Simulation summary

1. tetragonal hafnium niobium titanium oxide HfNbTi2O8 (P-4m2): DFT (LDA) (remark: doubtful) density of states within about 0.4 eV of the Fermi level 0.366 states/eV per atom, spin polarisation near the Fermi level 43.06 %